First-principles data

DFT-PBEsol run on tantalum niobium carbide (Ta2NbC3) (space group Cmcm) finished: cell volume per atom = 11.0 Å3/atom
DFT-PBEsol run on Mg-Pd-Al compound Mg3Pd4Al (space group I4/mmm), neutral Pd monovacancy, supercell size: 32 atoms, reference: pure elements finished: formation energy = 1.71 eV
DFT-HSE06 run on La-Ir-Pd-Al compound LaIr2PdAl4 (space group R-3m), (10-10) facet, 4.9 Å thick finished: computed bandgap = 0.00 eV
DFT-HSE06 run on LiSn3BiTe5, (11-20) film, about 9 Å thick (on the ordered crystal's own axes), with Pb for the outermost Sn finished: computed bandgap = 0.86 eV
DFT-r2SCAN run on Ti-Co-Pt-Cu compound TiCoPtCu (space group Pmmm), Pt-site Au, 1/8 substitution finished: density of states within about 0.4 eV of the Fermi energy = 0.536 states/eV per atom
DFT-PBEsol run on Ti-Ta-Bi compound Ti2TaBi (space group P4/mmm), (110) facet, 7.4 Å thick finished: surface energy σ = 1.43 J/m²
DFT-PBEsol run on Ru-Ga compound RuGa (space group P4/mmm), neutral Ru-on-Ga antisite, 32-atom supercell at -1.5% equibiaxial strain parallel to (001), Ga-rich growth conditions finished: formation energy = 2.36 eV
r2SCAN+SOC run on scandium platinum copper germanide (Sc3Pt3CuGe2) (space group P-62m) (remark: doubtful: it includes the strain energy of another functional's geometry) finished: formation energy per atom = -1.04 eV per atom